Simulation summary

Rh(111) (clean surface), reaction BuSH → SBu* + H* (by S-H scission; BuSH = butanethiol), 0.99 nm² surface unit cell, gas-phase pressure of 10 Pa
functional: transition-state theory on rev-vdW-DF2//r2SCAN+rVV10
remark: this method missed its lab check on sticking probabilities; its electronic state is in doubt; r2SCAN+rVV10's magnetism here may be an artefact
Arrhenius activation energy of the reaction from the adsorbed state at 250 °C: 0.09 eV
log10 of the surface reaction rate constant relative to the adsorbed state, k in s⁻¹, T = 250 °C: 11.7
log10(k$_{rev}$/s⁻¹) at 250 °C: 1.0
log10 of the reactive uptake coefficient at 250 °C: 0.0